Calculated properties

Q: What does DFT (PBEsol) give for intermetallic LaNiCu<sub>2</sub> (R-3m)?
A: The electronic density of states near the Fermi level (within about 0.2 eV) is 0.845 states/eV per atom, the ⟨v<sub>F</sub>⟩ is 2.942 10⁵ m/s, the modulus of rigidity (Hill average) is 21.14 GPa, the modulus of elasticity (Hill average) is 58.96 GPa, the elastic stiffness constant C<sub>11</sub> is 168.0 GPa and the elastic stiffness constant C<sub>12</sub> is 77.68 GPa.